TM predicts that ordered ZnSe0.5S0.5 (space group No. 115) (SL with (m, n) = (2, 2)) has an electron band mass of 0.14 mₑ.
mBEEF predicts that In2H2SeS (space group P-1) (2 + 2 superlattice) has an electron band mass of 0.32 mₑ.